Task: estimate the CHGNet 0.3.0 (machine-learned potential) result for Cu2In (space group C2/c) (+1.2% biaxial strain in the (010) plane) (remark: without LO-TO splitting).
Answer: top zone-centre optical mode 158 1/cm

Task: estimate the MACE-MPA-0 (machine-learned potential) result for BaMg3Se4 (space group P63/mmc) (remark: without LO-TO splitting).
Answer: top zone-centre optical mode 291 1/cm

Q: What does GFN1-xTB (tight binding) give for rhombohedral GeBi2SeTe3 (space group R3m) ((11-20)-plane biaxial strain: +3.6%) (remark: without LO-TO splitting)?
A: The top zone-centre optical mode is 230 1/cm.

Q: What does rVV10 give for triclinic PtS2Cl6 (space group P-1) (at 8 GPa) (remark: without LO-TO splitting)?
A: The top zone-centre optical mode is 463 1/cm.

Q: What does DFT-PBEsol give for orthorhombic In2Al2NAs3 (space group Amm2) (remark: without LO-TO splitting)?
A: The top zone-centre optical mode is 597 1/cm.

Task: estimate the DFT-PBEsol result for trigonal ScCu2GaO4 (space group P-3m1) (remark: without LO-TO splitting).
Answer: top zone-centre optical mode 744 1/cm

Q: What does DFT-PBEsol give for ZnNbCu4 (space group F-43m) (remark: without LO-TO splitting)?
A: The top zone-centre optical mode is 380 1/cm.

Q: What does DFT (r2SCAN) give for ε-Cu3Sn (space group Pmmn) ((010)-plane biaxial strain: -3.6%) (remark: without LO-TO splitting)?
A: The top zone-centre optical mode is 246 1/cm.